Calculated properties

* ZrSe2, 2D sheet, in the unit cell of PtSe2: DFT-PBEsol electron affinity (EA) 5.23 eV